Simulation summary

Zr–N bond scission by HCl(aq) in the Zr(OH)₃-NHZr(OH)₃ cluster model of an oxidized Zr nitride surface, explicit solvation by 3 extra waters, 1 molar etchant in preassociated form, bond from metal to entering group formed first by ωB97M-V/SMD//B3LYP-D4 (remark: this method missed its lab check; the change with temperature is unreliable; the metal has fewer neighbors than in many solids, so may react far more easily than its film; the metal may hold too few waters; ωB97M-V's barriers on metals are below measured ones; forms with a further bridge, which can be much lower, were left out) → ΔG‡ at 80 °C (maximum rise in G from the reactants or any prior minimum) 47.8 kJ/mol, log10 k (Eyring, per bond, k in s⁻¹, 80 °C, 1 M preassociated etchant) 5.8
the aqueous oxidation of the Si-As bond of SiF3-AsH2 (a cluster model of arsenic-doped silicon) by H2O2, 3 further explicit waters, etchant at 1 mol/L, multistep oxidation by ωB97M-V/SMD//B3LYP-D4 (remark: this method missed its lab check; the change with temperature is unreliable) → ΔG‡ at 80 °C (maximum rise in G from the reactants or any prior minimum) 83.8 kJ/mol, log10 of the pseudo-first-order Eyring rate constant per bond in s⁻¹ at 80 °C and 1 mol/L etchant 0.5
aqueous cleavage of the Si-O bond of Si((CH2)3NH2)(OH)2-OSiH3 (a cluster model of a low-k film or a silane's monolayer) by acid hydrolysis with H3O⁺, 3 extra explicit H2O, [etchant] = 1 M, associative pathway by ωB97M-V/SMD//B3LYP-D4 (remark: this method missed its lab check; the change with temperature is unreliable) → ΔG‡ at 80 °C (maximum rise in G from the reactants or any prior minimum) 90.7 kJ/mol, log10 of the pseudo-first-order Eyring rate constant per bond in s⁻¹ at 80 °C and 1 mol/L etchant -0.6, ΔG‡ at 160 °C (maximum rise in G from the reactants or any prior minimum) 93.1 kJ/mol, log10 of the pseudo-first-order Eyring rate constant per bond in s⁻¹ at 160 °C and 1 mol/L etchant 1.7
aqueous-phase Ta–O bond scission in the Ta₂O₅ cluster model TaO(OH)₂-OTaO(OH)₂ by HO₂⁻ without O–O cleavage in the anion, 3 additional explicit water molecules, 1 M etchant, pathway in which the metal first binds the incoming group by ωB97M-V/SMD//B3LYP-D4 (remark: this method missed its lab check; the change with temperature is unreliable; the metal has fewer neighbors than in many solids, so may react far more easily than its film; the metal may hold too few waters; ωB97M-V's barriers on metals are below measured ones; forms with a further bridge, which can be much lower, were left out) → ΔG‡ at 80 °C (maximum rise in G from the reactants or any prior minimum) 70.6 kJ/mol, log10 of the pseudo-first-order Eyring rate constant per bond in s⁻¹ at 80 °C and 1 mol/L etchant 2.4
the aqueous cleavage of the Ge-O bond of Ge(OH)3-OGe(OH)3 (a cluster model of GeO2) by OH⁻, 6 further explicit waters, etchant at 1 mol/L, associative path by ωB97M-V/SMD//B3LYP-D4 (remark: this method missed its lab check; the change with temperature is unreliable) → ΔG‡ at 80 °C (maximum rise in G from the reactants or any prior minimum) 22.4 kJ/mol, log10 of the pseudo-first-order Eyring rate constant per bond in s⁻¹ at 80 °C and 1 mol/L etchant 9.6
cleavage of the Si–N bond of the silicon nitride cluster model SiF₃-N(SiH₃)₂ by HF in aqueous solution, associative path, 1 extra explicit water, 1 M etchant by ωB97M-V/SMD//B3LYP-D4 (remark: this method missed its lab check; the change with temperature is unreliable; ωB97M-V's Si-N barriers are far below those from measured etch rates) → ΔG‡ at 80 °C (maximum rise in G from the reactants or any prior minimum) 69.4 kJ/mol, log10 of the pseudo-first-order Eyring rate constant per bond in s⁻¹ at 80 °C and 1 mol/L etchant 2.6
the aqueous cleavage of the Si-N bond of Si(OH)3-NHSiH3 (a cluster model of silicon nitride) by HF2⁻, 2 further explicit waters, etchant at 1 mol/L, associative path by ωB97M-V/SMD//B3LYP-D4 (remark: this method missed its lab check; the change with temperature is unreliable; ωB97M-V's Si-N barriers are far below those from measured etch rates) → ΔG‡ at 80 °C (maximum rise in G from the reactants or any prior minimum) 65.2 kJ/mol, log10 of the pseudo-first-order Eyring rate constant per bond in s⁻¹ at 80 °C and 1 mol/L etchant 3.2
the aqueous oxidation of the Si-Si bond of SiF3-SiH2CH3 (a cluster model of carbon-doped silicon) by peracetic acid, 3 further explicit waters, etchant at 1 mol/L, multistep oxidation by ωB97M-V/SMD//B3LYP-D4 (remark: this method missed its lab check; the change with temperature is unreliable) → ΔG‡ at 80 °C (maximum rise in G from the reactants or any prior minimum) 66.6 kJ/mol, log10 of the pseudo-first-order Eyring rate constant per bond in s⁻¹ at 80 °C and 1 mol/L etchant 3.0
Zr–N bond breaking by acid (H₃O⁺) hydrolysis at an oxidized zirconium nitride surface in water (cluster model: ZrF₃-NHZr(OH)₃), hydrolysis in 1 M etchant with 3 extra explicit solvent waters by ωB97M-V/SMD//B3LYP-D4 (remark: this method missed its lab check; the change with temperature is unreliable; the metal has fewer neighbors than in many solids, so may react far more easily than its film; the metal may hold too few waters; ωB97M-V's barriers on metals are below measured ones; forms with a further bridge, which can be much lower, were left out) → ΔG‡ at 80 °C (maximum rise in G from the reactants or any prior minimum) 62.6 kJ/mol, log10 of the pseudo-first-order Eyring rate constant per bond in s⁻¹ at 80 °C and 1 mol/L etchant 3.6, ΔG‡ at 160 °C (maximum rise in G from the reactants or any prior minimum) 62.7 kJ/mol, log10 of the pseudo-first-order Eyring rate constant per bond in s⁻¹ at 160 °C and 1 mol/L etchant 5.4